{"compound": "vacuum-separated Hf₀.₅Zr₀.₅O₂ (001) slab containing 6 cation layers and constructed from the monoclinic structure (space group P21/c)", "system": "Hf–Zr plane-alternated film, 2×1 periodicity, bare, 2 In_Hf and 1 V_O per cell of area 53 Å², dopants in the surface cation layer on the lower-vacuum-level side of the undoped film", "method": "r2SCAN+rVV10", "remark": "not checked against measurements", "doping energy per In atom, bixbyite In₂O₃ source and m-HfO₂ sink [eV per In]": 0.000, "doping-induced change in the work function difference between faces (initially higher vacuum-level face minus initially lower) [eV]": 0.06}
{"compound": "free-standing wurtzite (P6_3mc) ZnO(101̄0) slab with 6 cation layers", "system": "2×1, no adsorbates, 1 In_Zn + 1 N_O / 34 Å², dopants mid-film", "method": "r2SCAN+rVV10", "remark": "not checked against measurements", "solution energy (taking up bixbyite In2O3 and NH3 and giving off wurtzite ZnO and H2O) [eV per In]": 2.205, "abs. change in face-to-face E_vac offset (doped vs. undoped) [eV]": 0.01}